Computed values

[RPBE//rev-vdW-DF2] Al(CH3)3F(a) → Al(CH3)3(a) + F(a) on the Mo(111) facet (remark: the saddle is mainly another motion than the bond's breaking): activation barrier from the adsorbed reactant = 0.31 eV
[optB88-vdW//rev-vdW-DF2] reaction dmbd* → CH3C(CH2)C(CH2)CH2* + H* on Ru/Si-terminated CsCl-type RuSi(110), dmbd: 2,3-dimethylbutadiene (remark: the same calculation in rev-vdW-DF2 missed its lab check): activation barrier from the adsorbed reactant = 0.88 eV, energy of the transition state relative to the gas-phase reactant = -0.54 eV
[optB88-vdW//rev-vdW-DF2] the reaction AlH2I* → AlH2* + I* on Al-terminated Al3Ta(110) (remark: the same calculation in rev-vdW-DF2 missed its lab check): activation barrier from the adsorbed reactant = 0.50 eV, energy of the transition state relative to the gas-phase reactant = -1.73 eV
[RPBE//rev-vdW-DF2] *Mo(NH)(CO)4 → *Mo(CO)4 + *NH on β-Mo2N(001) (Mo/N-terminated): activation barrier from the adsorbed reactant = 0.64 eV
[optB88-vdW//rev-vdW-DF2] the reaction AlHCl* → AlCl* + H* on Co(0001) (remark: the same calculation in rev-vdW-DF2 missed its lab check; the saddle is mainly another motion than the bond's breaking): activation barrier from the adsorbed reactant = 0.18 eV
[r2SCAN+rVV10//rev-vdW-DF2] H–O bond cleavage in adsorbed OH, leaving H* and O*, on NiSi(111) with mixed Ni/Si termination (remark: the same calculation in rev-vdW-DF2 missed its lab check): activation barrier from the adsorbed reactant = 1.00 eV
[r2SCAN+rVV10//rev-vdW-DF2] reaction Rh(CH3CH(CH2)CH3)F* → Rh(CH3CH(CH2)CH3)* + F* on Al/Rh-terminated RhAl(110) (remark: the same calculation in rev-vdW-DF2 missed its lab check): activation barrier from the adsorbed reactant = 0.28 eV
[rev-vdW-DF2] splitting of CH3NH2* into CH3* and NH2* on the NbSi2(10-12) surface with silicon as the outermost layer (remark: this method missed its lab check; the surface itself rearranges): activation barrier from the adsorbed reactant = 1.66 eV
[rev-vdW-DF2] CH3CHCHC(CH3)O_ads → CH3CCHC(CH3)O_ads + H_ads on silicon-terminated CoSi2(111) (remark: this method missed its lab check): activation barrier from the adsorbed reactant = 0.56 eV, energy of the transition state relative to the gas-phase reactant = -1.10 eV
[r2SCAN+rVV10//rev-vdW-DF2] Ru(CH2CHCH2)2(a) → Ru(CH2CHCH2)(CH2CCH2)(a) + H(a) on the Ru(0001) facet (remark: the same calculation in rev-vdW-DF2 missed its lab check; the barrier may be far too high, as the path may not begin at the reactant's lowest pose): activation barrier from the adsorbed reactant = 0.68 eV
[RPBE//rev-vdW-DF2] SiCl2CH3(ads) → CH3(ads) + SiCl2(ads) on RhSi(011) with Si termination, MnP structure type, axes b < a < c: activation barrier from the adsorbed reactant = 0.85 eV
[RPBE//rev-vdW-DF2] SiI3N(C(CH3)(NCH(CH3)2))(CH(CH3)2)* dissociation on Si-terminated NiSi2(111) (forming SiI2N(C(CH3)(NCH(CH3)2))(CH(CH3)2)* + I*) (remark: a lower, chelated state may have been missed; the barrier may be too low, as DFT didn't follow the whole path; the reactant is unbound in this method, so this means little): activation barrier from the adsorbed reactant = 0.55 eV
[RPBE//rev-vdW-DF2] the reaction CHOH* → COH* + H* on W(110): activation barrier from the adsorbed reactant = 0.07 eV
[RPBE//rev-vdW-DF2] N2O(a) → N2(a) + O(a) on the Rh(111) facet (remark: the reactant is unbound in this method, so this means little): activation barrier from the adsorbed reactant = 0.17 eV
[r2SCAN+rVV10//rev-vdW-DF2] dissociation of adsorbed cyclo[CH(SiI3)CHCHCHCH] into cyclo[CH(SiI2)CHCHCHCH]* and I* on Co/Si-terminated CoSi(100) (remark: the same calculation in rev-vdW-DF2 missed its lab check; the barrier may be too low, as DFT didn't follow the whole path; the slab's lower magnetic state isn't used): activation barrier from the adsorbed reactant = 0.34 eV, energy of the transition state relative to the gas-phase reactant = -2.20 eV
[RPBE//rev-vdW-DF2] scission of surface-bound Al(CH3)3I into surface-bound Al(CH3)2I and CH3 on the Al termination of θ-CuAl2(001): activation barrier from the adsorbed reactant = 0.39 eV
[RPBE//rev-vdW-DF2] the reaction Co(acac)* → Co(CH3C(O)CHC(CH2)O)* + H* on Al/Co-terminated CoAl(110), acac: acetylacetonate (remark: the program warned about an electronic state): activation barrier from the adsorbed reactant = 0.45 eV
[RPBE//rev-vdW-DF2] reaction Mo((CH3)3CN)2(N(CH3)2)* → Mo((CH3)3CN)(N(CH3)2)* + (CH3)3CN* on Si-terminated hexagonal MoSi2(10-11): activation barrier from the adsorbed reactant = 1.00 eV
[RPBE//rev-vdW-DF2] elementary step Al(CH3)Cl2* → AlCl2* + CH3* on Al-terminated γ-phase TiAl(110): activation barrier from the adsorbed reactant = 0.41 eV, energy of the transition state relative to the gas-phase reactant = -0.55 eV
[rev-vdW-DF2] SiCl2N(CH3)2* -> SiClN(CH3)2* + Cl* on IrSi(011) with Si termination, in the b < a < c setting (remark: this method missed its lab check): activation barrier from the adsorbed reactant = 0.28 eV
[optB88-vdW//rev-vdW-DF2] the reaction CH3CH2CH2C* → CH3CH2CHC* + H* on Ir(111) (remark: the same calculation in rev-vdW-DF2 missed its lab check): activation barrier from the adsorbed reactant = 0.81 eV
[rev-vdW-DF2] the reaction Ti(HN(CH3)2)(NH)* → Ti(NH)* + HN(CH3)2* on N/Ti-terminated TiN(100) (remark: this method missed its lab check): activation barrier from the adsorbed reactant = 0.95 eV
[optB88-vdW//rev-vdW-DF2] the reaction (CH3)3CNH* → (CH3)3CN* + H* on Si-terminated TaSi2(10-12) (remark: the same calculation in rev-vdW-DF2 missed its lab check): activation barrier from the adsorbed reactant = 1.19 eV
[r2SCAN+rVV10//rev-vdW-DF2] cleavage of hydrogen from surface-bound SiHI2, with SiI2 and H both staying adsorbed, on C54-TiSi2(111) terminated by silicon (remark: the same calculation in rev-vdW-DF2 missed its lab check): activation barrier from the adsorbed reactant = 0.32 eV
[optB88-vdW//rev-vdW-DF2] the reaction AlH(N(CH3)3)* → AlH* + N(CH3)3* on Pt(111) (remark: the same calculation in rev-vdW-DF2 missed its lab check; a pose with a barely broken bond is lower): activation barrier from the adsorbed reactant = 0.68 eV
[optB88-vdW//rev-vdW-DF2] SiClN(CH3)2_ads → SiN(CH3)2_ads + Cl_ads on silicon-terminated Mo3Si(110) (remark: the same calculation in rev-vdW-DF2 missed its lab check): activation barrier from the adsorbed reactant = 0.57 eV
[r2SCAN+rVV10//rev-vdW-DF2] reaction cyclo[CH2CHCHCHCHCH]* → C6H6* + H* on Al-terminated RuAl(100) (remark: the same calculation in rev-vdW-DF2 missed its lab check): activation barrier from the adsorbed reactant = 0.88 eV
[optB88-vdW//rev-vdW-DF2] OCHC(O)O(a) → CHC(O)O(a) + O(a) on the Cu(111) facet (remark: the same calculation in rev-vdW-DF2 missed its lab check): activation barrier from the adsorbed reactant = 1.84 eV
[optB88-vdW//rev-vdW-DF2] CH3CHCH* dissociation to CH3CCH* + H* on the HfN(100) surface exposing both Hf and N (remark: the same calculation in rev-vdW-DF2 missed its lab check; the program warned about an electronic state): activation barrier from the adsorbed reactant = 1.00 eV
[RPBE//rev-vdW-DF2] CH3CC* dissociation to CH2CC* + H* on the Al3Sc(111) surface exposing both Al and Sc: activation barrier from the adsorbed reactant = 0.90 eV
[r2SCAN+rVV10//rev-vdW-DF2] the reaction Zr(CH3)* → Zr(CH2)* + H* on Si-terminated ZrSi2(021) (axes c < a < b) (remark: the same calculation in rev-vdW-DF2 missed its lab check; the barrier may be too low, as DFT didn't follow the whole path): activation barrier from the adsorbed reactant = 1.11 eV
[r2SCAN+rVV10//rev-vdW-DF2] the reaction Si2Cl6* → SiCl2SiCl3* + Cl* on Si-terminated TiSi(210) (axes b < c < a) (remark: the same calculation in rev-vdW-DF2 missed its lab check; DFT didn't follow the whole path; the saddle is mainly another motion than the bond's breaking): activation barrier from the adsorbed reactant = 0.18 eV, energy of the transition state relative to the gas-phase reactant = -0.81 eV